Simulation summary

thermal ALD of Mo on Mo(110) from MoH2(EtCp)2, then O2, then H2, doses: 10 Pa for 2 s then 100 Pa for 10 s then 100 Pa for 10 s, with 5 s purges
functional: a mean-field microkinetic model on optB88-vdW//rev-vdW-DF2 (worse than guessing on published processes)
remark: this model missed its lab check; the precursor already loosens a ligand as it lands; the model has no sink for the precursor's carbon, so any that stays limits growth; no sign that the precursor is stable; saturation is unsure, as dense layers rebuild the surface
ALD process window, max. temperature (50–400 °C scanned): 400 °C

thermal ALD of Ir on Ir(111) from Ir(CH2CHCH2)3, then H2, doses: 10 Pa for 2 s then 100 Pa for 10 s, with 5 s purges
functional: a mean-field microkinetic model on r2SCAN+rVV10//rev-vdW-DF2 (worse than guessing on published processes)
remark: this model missed its lab check; the precursor already loosens a ligand as it lands; the model has no sink for the precursor's carbon, so any that stays limits growth; no sign that the precursor is stable
ALD process window, max. temperature (50–400 °C scanned): 300 °C